Within PBEsol + Boltzmann transport with a constant relaxation time, Heusler Ni₂TiGa (Fm3̄m, cubic) (relaxed using the r2SCAN functional) (remark: the same calculation in r2SCAN missed its lab check on Hall coefficients for a constant mean free path; the lattice has imaginary phonons at 295 K in one or more functionals; the mean Hall coefficient's sign depends on the scattering that is assumed) is found to have an ordinary Hall effect (OHE) coefficient at 295 K (weak field, negative for electrons) of 0.495 ×10⁻¹⁰ m³/C.
Within LAK + Boltzmann transport with a constant relaxation time, IrGe (Pnma, orthorhombic) (r²SCAN meta-GGA geometry, axes labelled c, a, b from longest to shortest) (remark: the same calculation in r2SCAN missed its lab check on Hall coefficients for a constant mean free path; so anisotropic that a polycrystal's value can lie far from the mean) is found to have an initial slope dρ_H/dB of the ordinary Hall resistivity for B ∥ a at 295 K (negative if electron-like) of 1.06 ×10⁻¹⁰ m³/C, a weak-field ordinary Hall coefficient at 295 K with the magnetic field along the b axis of 0.252 ×10⁻¹⁰ m³/C, an initial slope dρ_H/dB of the ordinary Hall resistivity at 295 K for B ∥ c (negative if electron-like) of 1.51 ×10⁻¹⁰ m³/C and an ordinary Hall coefficient R_0 in the weak-field limit at 295 K, averaged over directions (negative for electron-like carriers) of 0.941 ×10⁻¹⁰ m³/C.
Within r²SCAN + SOC + Boltzmann transport with a constant mean free path, Zr5AlSn3 (P63/mcm) (r2SCAN structure) (remark: the same calculation in r2SCAN missed its lab check; so anisotropic that a polycrystal's value can lie far from the mean) is found to have an initial slope dρ_H/dB of the ordinary Hall resistivity for B ∥ a at 295 K (negative if electron-like) of -0.387 ×10⁻¹⁰ m³/C, an initial slope dρ_H/dB of the ordinary Hall resistivity at 295 K for B ∥ c (negative if electron-like) of 5.34 ×10⁻¹⁰ m³/C and an ordinary Hall coefficient R_0 in the weak-field limit at 295 K, averaged over directions (negative for electron-like carriers) of 1.52 ×10⁻¹⁰ m³/C.
Within LAK + Boltzmann transport with a constant relaxation time, TaOsTe₄ (Pmn2₁, orthorhombic) (structure optimized with r2SCAN, axes chosen so that c > b > a) (remark: the same calculation in r2SCAN missed its lab check on Hall coefficients for a constant mean free path; without dispersion, so weakly bound layers or chains may lie too far apart; so anisotropic that a polycrystal's value can lie far from the mean) is found to have an initial slope dρ_H/dB of the ordinary Hall resistivity for B ∥ a at 295 K (negative if electron-like) of 30.8 ×10⁻¹⁰ m³/C, a weak-field ordinary Hall coefficient at 295 K with the magnetic field along the b axis of 14.7 ×10⁻¹⁰ m³/C, an initial slope dρ_H/dB of the ordinary Hall resistivity at 295 K for B ∥ c (negative if electron-like) of 11.3 ×10⁻¹⁰ m³/C and an ordinary Hall coefficient R_0 in the weak-field limit at 295 K, averaged over directions (negative for electron-like carriers) of 18.9 ×10⁻¹⁰ m³/C.
Within RPBE + Boltzmann transport with electron-phonon scattering, Zr₂Ag (I4/mmm, tetragonal) (remark: the same calculation in r2SCAN missed its lab check on Hall coefficients for a constant mean free path) is found to have an initial slope dρ_H/dB of the ordinary Hall resistivity for B ∥ a at 295 K (negative if electron-like) of 4.50 ×10⁻¹⁰ m³/C, an initial slope dρ_H/dB of the ordinary Hall resistivity at 295 K for B ∥ c (negative if electron-like) of 1.35 ×10⁻¹⁰ m³/C, an ordinary Hall coefficient R_0 in the weak-field limit at 295 K, averaged over directions (negative for electron-like carriers) of 3.45 ×10⁻¹⁰ m³/C and a phonon-limited Hall mobility at 295 K from direction-averaged transport coefficients of 14 cm²/Vs.
Y₃Pd₂Si₃ (Cmcm, orthorhombic) (structure optimized with r2SCAN, axes chosen so that c > b > a) was studied in r²SCAN + SOC + Boltzmann transport with a constant relaxation time (remark: the same calculation in r2SCAN missed its lab check on Hall coefficients for a constant mean free path; so anisotropic that a polycrystal's value can lie far from the mean), where its initial slope dρ_H/dB of the ordinary Hall resistivity for B ∥ a at 295 K (negative if electron-like) equals -8.51 ×10⁻¹⁰ m³/C, its weak-field ordinary Hall coefficient at 295 K with the magnetic field along the b axis equals 7.50 ×10⁻¹⁰ m³/C, its initial slope dρ_H/dB of the ordinary Hall resistivity at 295 K for B ∥ c (negative if electron-like) equals 10.2 ×10⁻¹⁰ m³/C and its ordinary Hall coefficient R_0 in the weak-field limit at 295 K, averaged over directions (negative for electron-like carriers) equals 3.05 ×10⁻¹⁰ m³/C.
Within LAK + Boltzmann transport with a constant mean free path, BaCu₈As₄ (I4/m, tetragonal) (relaxed using the r2SCAN functional) (remark: the same calculation in r2SCAN missed its lab check; so anisotropic that a polycrystal's value can lie far from the mean) is found to have an initial slope dρ_H/dB of the ordinary Hall resistivity for B ∥ a at 295 K (negative if electron-like) of 4.81 ×10⁻¹⁰ m³/C, an initial slope dρ_H/dB of the ordinary Hall resistivity at 295 K for B ∥ c (negative if electron-like) of 1.48 ×10⁻¹⁰ m³/C and an ordinary Hall coefficient R_0 in the weak-field limit at 295 K, averaged over directions (negative for electron-like carriers) of 3.70 ×10⁻¹⁰ m³/C.
Within PBEsol + Boltzmann transport with a constant mean free path, YNi₁₂B₆ (R3̄m, rhombohedral) (relaxed using the r2SCAN functional) (remark: the same calculation in r2SCAN missed its lab check) is found to have an initial slope dρ_H/dB of the ordinary Hall resistivity for B ∥ a at 295 K (negative if electron-like) of -1.09 ×10⁻¹⁰ m³/C, an initial slope dρ_H/dB of the ordinary Hall resistivity at 295 K for B ∥ c (negative if electron-like) of 1.26 ×10⁻¹⁰ m³/C and an ordinary Hall coefficient R_0 in the weak-field limit at 295 K, averaged over directions (negative for electron-like carriers) of -0.308 ×10⁻¹⁰ m³/C.